Simulation summary

Compound	Space group	Case	Method	Remark	Result
substitutional tin (Sn_Zn) near the interface in an amorphous Al₂O₃-on-InGaZn₄O₇ stack, both layers amorphous	-	layer: amorphous InGaZn₄O₇, distance from interface 2: 7.0 Å, bonded atoms: 4 O	HSE06	one site in one model; shallow levels aren't counted	stable defect charge from VBM to CBM of amorphous InGaZn₄O₇ 2 e
the reaction CH3OH* → CH3O* + H* on Rh(211) precovered with 1.7 (EtCp) per nm²	-	1.78 nm² cell	optB88-vdW//rev-vdW-DF2	the same calculation in rev-vdW-DF2 missed its lab check on clean surfaces' barriers; the clean surface's cell may differ in width	TS energy shift, covered minus clean surface, gas-referenced 0.09 eV
amorphous Ga-Zn oxide (Ga:Zn = 5:1)	-	O atom (bonded to 3 Ga; 2.96 Å from the defect) at an O vacancy holding one H (charge +1; as H on metal; the missing O was bonded to 2 Ga and 1 Zn; nearest metals Ga at 1.6 Å, Zn at 2.3 Å, Ga at 2.8 Å, Ga at 2.8 Å and Ga at 3.2 Å)	r2SCAN	such values missed their lab check; a learned potential made the glass	¹⁷O quadrupolar coupling constant C_Q 5.42 MHz; EFG tensor asymmetry 0.32
a-GaZnO (Ga:Zn = 1:1)	-	O atom (bonded to 2 Ga and 1 Zn; 2.94 Å from the defect) at an O vacancy holding one H (charge -1; as H on metal; the missing O was bonded to 1 Ga and 3 Zn; nearest metals Zn at 1.7 Å, Zn at 1.9 Å, Ga at 2.2 Å, Zn at 2.6 Å and Ga at 3.2 Å)	r2SCAN	such values missed their lab check; a learned potential made the glass; metals trap two of the electrons	¹⁷O quadrupolar coupling constant C_Q 5.43 MHz; EFG tensor asymmetry 0.77
wurtzite-phase Zn₀.₆₇Mg₀.₃₃O (0001) layer between two grounded Re (0001) contacts	-	8 cation layers thick, ordered alloy with zigzag minority-cation chains, hcp Re strained to match the film, single domain	r²SCAN+rVV10	not checked against measurements	second in-plane principal strain ε2 of the electrode lattice-matched to the film (tension positive) 1.7 %; electrode ε1 (higher principal value, matched to film, tensile +) 1.8 %
hexagonal aluminum nitride (AlN)	P6₃mc	S on N's site at the threading edge (a-type) dislocation, Burgers vector 1/3⟨11-20⟩, line along [0001], glide plane (1-100), core structure: 4 ring, one defect per 10.0 Å of line	dielectric-dependent r²SCAN hybrid on r²SCAN geometries	the same calculation in r2SCAN missed its lab check in Si; the clean core has a lower form, which was corrected for; the core shifts or is rebuilt, so it depends on the defects' spacing	defect–dislocation interaction energy at defect charge q = +1, with attraction counted as positive 2.47 eV
polar orthorhombic (Pca21) ZrO2 with La on 6.25% of the cation sites and compensating vacancies on 1.56% of the O sites	-	(111) film at -2% biaxial strain, one quasi-random Zr30La2O63 cell, lowest unconstrained path found for polarization reversal in 32 formula units	HSE06 on r²SCAN+rVV10 geometries	-	computed band gap (at the transition state) 4.88 eV
3C-silicon carbide	F4̄3m	P–vacancy defect pair (P_Si–V_C), 3C polytype, charge 0, spin 1/2, about Cs symmetry, nucleus: Si with 3 C at 1.88 to 1.98 Å, 3.03 Å from the atom with the most spin, mean of 2 alike	PBEsol on HSE06 geometries	another electronic state than HSE06's; the isotropic part lacks core polarization	isotropic ²⁹Si hyperfine parameter A_iso -1.04 MHz; ²⁹Si anisotropic hyperfine parameter b (with A∥ = a + 2b) -2.03 MHz
gallium nitride (GaN)	-	Fe–S defect pair (Fe_Ga–S_N), charge +1, spin 5/2, about C3v symmetry, nucleus: Ga with 4 N at 1.94 to 1.98 Å, 4.77 Å from the atom with the most spin	r²SCAN on HSE06 geometries	-	⁶⁹Ga nuclear quadrupole coupling eQV_zz/h 8.12 MHz; spin density integrated over the atom's Voronoi cell 0.005 electrons
adsorbate-free Cu (100) facet	-	Cl atom (bonded to 4 Cu of the surface) of reacted SiHCl3 (split into Cl2HSi (on Cu) and Cl (on Cu)), at a coverage of 0.99/nm²	RPBE ΔSCF on r²SCAN+rVV10 geometries	its lab check passed, but had no case like this; other products may be lower	Cl 2p3/2 core-level binding energy relative to EF (calibrated against one experimental peak) 198.67 eV
diamond-cubic Ge	Fd-3m	Ru on Ge's site, at the measured lattice, charge -1, spin 1/2, about C3v symmetry, nucleus: Ge with 1 Ru at 2.37 Å and 3 Ge at 2.45 Å, 2.37 Å from the atom with the most spin	r²SCAN on HSE06 geometries	sensitive to the k-mesh; rough, as it's sensitive to the k-mesh; the isotropic part lacks core polarization	⁷³Ge isotropic HF parameter a -40.2 MHz; b(⁷³Ge) (hyperfine tensor with A∥ = a + 2b) -2.40 MHz
Ni(Me-amd)2 adsorbed on Al/Ni-terminated NiAl(110) precovered with 7.3 CH3 per nm²	-	1.64 nm² cell, Me-amd: N,N'-dimethylacetamidinate	optB88-vdW//rev-vdW-DF2	the same calculation in rev-vdW-DF2 missed its lab check on clean surfaces; the surface itself rearranges; a bond is so stretched that an adsorbate may be little more than its pieces; the layer rearranges into a higher form than its reference, and a lower one may exist	adsorption energy (negative values indicate binding) -1.29 eV; coverage-induced change in adsorption energy from the clean surface (positive if weaker) 2.21 eV
H_i in a-In-Al-Zn-O (In:Al:Zn = 3:1:2)	-	-	HSE06	a learned potential made the glass; not checked against measurements; in r2SCAN it would probably ionise first at some sites	site-to-site variation (standard deviation) of the lowest single-step migration energy, H moving among metals at charge -1 0.39 eV
a-GaZnO (Ga:Zn = 2:1)	-	O atom (bonded to 2 Ga and 1 Zn; 2.83 Å from the defect) at interstitial H (charge -1; as H on metal; nearest metals Ga at 1.6 Å, Ga at 2.7 Å, Zn at 3.0 Å, Zn at 3.0 Å and Ga at 3.1 Å)	HSE06 on r²SCAN geometries	such values missed their lab check; a learned potential made the glass; usually not the lowest form at this charge	¹⁷O quadrupolar coupling constant C_Q 5.65 MHz
gaseous AsMe2(OtBu)	-	name: (tert-butoxy)dimethylarsine	binary-encounter-Bethe (BEB) theory on G0W0 levels//ωB97X-D3(BJ)	not checked against measurements	electron energy E_max at peak ionization cross section 72 eV
reaction SiH2I2* → SiH2I* + I* on Si-terminated MnP-type RhSi(011) (axes b < a < c) precovered with 4.4 PF3 per nm²	-	supercell area of 1.58 nm²	rev-vdW-DF2	-	r(Si···I) of the scissile bond in the transition structure 2.65 Å; absolute value of the transition-state imaginary frequency, frozen slab 86 cm^-1; transition-state net Bader charge of the adsorbate 0.12 e; zero-point vibrational energy correction to the forward reaction barrier -0.02 eV
interstitial O near the interface of amorphous ZrO2 on amorphous Al2O3	-	1.5 Å into the amorphous Al2O3 from interface 1, bonded to 1 Al + 3 Zr at charge +2, bonded to 3 Al + 1 Zr at charge -2	HISS	one site in one model; the defect moves or rebonds away from this site; not converged with the cell's size; its depth differs with its charge; the same calculation in HSE06 missed its lab check	disproportionation energy U_eff for 2 D^q → D^(q+1) + D^(q−1), q = 0 2.00 eV
α-quartz SiO2(0001) with 9.7 F per nm²	-	etch step (*O)SiF3 + Cl(g) → *O• + SiClF3(g) (Cl• breaking the last Si-O back bond, from the Si side; once the site has reacted with 1 HF), 1.44 nm² cell	r²SCAN+rVV10	not checked against measurements	product desorption energy 0.50 eV
aqueous cleavage of the Si-H bond of Si(CH3)3-H (a cluster model of hydrogen-rich SiC or SiCO) by HF	-	3 more waters included explicitly, 1 mol dm⁻³ etchant, proceeds directly with no adduct	ωB97M-V/C-PCM//B3LYP-D4	this method missed its lab check	effective activation Gibbs energy at 25 °C (maximum rise above the lowest preceding minimum, reactants included) 141.9 kJ mol⁻¹; log10 of the pseudo-first-order Eyring rate constant per bond in s⁻¹ at 25 °C and 1 mol/L etchant -12.1
H₂O adsorbed on the Ir(111) surface precovered with 7.8 × 10^14 CO/cm²	-	supercell area of 1.03 nm²	optB88-vdW//rev-vdW-DF2	the same calculation in rev-vdW-DF2 missed its lab check on clean surfaces	adsorption energy (negative values indicate binding) -0.33 eV
reaction chd* → cyclo[CH₂CHCHCHCHCH]* + H* on Mo(110) precovered with 1.7 C₆H₆ per nm²	-	1.75 nm² cell, chd: 1,3-cyclohexadiene	RPBE//rev-vdW-DF2	any barrier to entering the layer is left out	transition-state energy relative to the gas-phase reactant -0.28 eV
SiH₃Cl* → SiH₂Cl* + H* on the Ni-terminated (100) surface of δ-Ni₂Si (b < a < c setting) with 2.9 PF₃/nm² preadsorbed	-	supercell area of 1.05 nm²	r²SCAN+rVV10//rev-vdW-DF2	the same calculation in rev-vdW-DF2 missed its lab check on clean surfaces' barriers; an adsorbed state may be short-lived; it may split as it lands	activation barrier relative to the adsorbed reactant 0.00 eV
near-interface C_O plus H in an a-Al₂O₃/a-In₃GaZn₂O₈ stack	-	at a depth of 5.3 Å in amorphous In₃GaZn₂O₈ from interface 1	HSE06	one site in one model; the passivant doesn't stay bonded at the defect; its depth differs with its charge	M_tot (spin) for charge state +5 0.00 μ_B
subsurface interstitial F under the Si/Ti-terminated C54-TiSi2(131) surface	-	axes a < b < c, the most weakly bound atom of an adsorbed layer of 5.4 F atoms/nm² (4 per cell), with the others left on the surface, most stable site up to 2.15 Å deep	rev-vdW-DF2	this method missed its lab check on pure metals	E_rel with respect to F_ads 2.29 eV
Ga₂O₃ (amorphous)	-	O atom (bonded to 3 Ga at 1.87 to 1.97 Å), no defects, quench #8	r2SCAN	such values missed their lab check; a learned potential made the glass	¹⁷O quadrupolar coupling constant C_Q 5.61 MHz; EFG tensor asymmetry 0.56
anatase (titanium dioxide)	-	Fe dopant on a Ti site (Fe_Ti), total spin moment of 4 μB in the +2 charge state and 3 μB in the +1 charge state	DD-r²SCAN	the same atoms are lower as another defect; the spin is unsure; the carrier changes its orbital on the way; from an extrapolated curve; such barriers missed their lab check, and real ones can be far lower	height of the crossing point above the initial-state minimum in the configuration coordinate diagram, electron capture at q = +2 0.72 eV
a-GaZnO (Ga:Zn = 1:5)	-	O atom (neighbours Zn at 1.90 Å (which has 4 O), Zn at 1.94 Å (3 O), Zn at 2.01 Å (4 O), Zn at 2.06 Å (3 O); 2.82 Å from the defect) at an O vacancy (charge 0; the missing O was bonded to 4 Zn; nearest metals Zn at 1.5 Å, Zn at 1.7 Å, Zn at 2.0 Å, Zn at 2.1 Å and Zn at 2.8 Å), 1 eV smearing, energy calibration from the experimental ZnO peak position	r²SCAN with a full core hole	not checked against measurements; a learned potential made the glass	O K-edge XANES peak height (absolute cross section, peak 1 of 3) 1.02 Mb; σ_abs at O K-edge peak 2 of 3 0.40 Mb; σ_peak (O K-edge XAS, peak 3 of 3) 0.42 Mb
cubic hafnium carbide (HfC)	Fm3̄m	sheared along [112̄] on (111), cell otherwise free to relax	r2SCAN	past the first instability in r2SCAN	ρv² of the slowest elastic wave under 21% shear strain 71.8 GPa; ρv² of the slowest elastic wave under 35% shear strain -16.7 GPa
amorphous In-Zn oxide (In:Zn = 1:3)	-	O atom (bonded to 4 Zn; 3.25 Å from the defect) at interstitial H (charge -1; as a hydroxyl; nearest metals Zn at 2.4 Å, Zn at 2.7 Å, Zn at 2.7 Å, In at 2.8 Å and In at 2.9 Å)	r2SCAN	not checked against measurements; a learned potential made the glass; it may ionize in a larger cell; metals trap two of the electrons, and in HSE06 such forms are almost never as stable as charge +1; includes a lasting rearrangement of the glass; without the cell's charged background, about 0.2 eV higher per unit of positive charge; with the core hole its sign may differ	O 1s binding energy shift in the initial-state approximation, relative to the O mean in the pristine film 0.31 eV; O 1s binding energy shift in the initial-state approximation, relative to the same atom without the defect 0.33 eV
h-boron nitride	-	B–Mg defect pair (B_N–Mg_B), q = 0, S = 1/2, approximately C1 symmetry, experimental lattice	PBEsol on HSE06 geometries	-	sum of B atomic spin populations 0.69 electrons; sum of Mg atomic spin populations 0.07 electrons; sum of N atomic spin populations 0.24 electrons
regular Si-Si bond with added H and OH near the interface of Si4O5N2 on Si(001)	-	at a depth of 0.1 Å in amorphous Si₄O₅N₂ from interface 2	HISS	one site in one model; one charge is only metastable; a lower structure may be missing; its depth differs with its charge; the same calculation in HSE06 missed its lab check	thermodynamic transition level ε(+2/0) relative to the Si valence band maximum -0.27 eV; thermodynamic transition level ε(+1/0) relative to the Si valence band maximum -0.69 eV
aqueous HO₂⁻ etching step that cleaves the Si-O bond of Si(CH₃)₂(OH)-OSi(OH)₃ (low-k organosilicate cluster model) while keeping the O-O bond of HO₂⁻	-	1 M etchant, 3 more waters treated explicitly, associative channel	r²SCAN-D4/SMD//B3LYP-D4	this method missed its lab check	effective activation Gibbs energy at 25 °C (maximum rise above the lowest preceding minimum, reactants included) 70.2 kJ mol⁻¹; log10 of the pseudo-first-order Eyring rate constant per bond in s⁻¹ at 25 °C and 1 mol/L etchant 0.5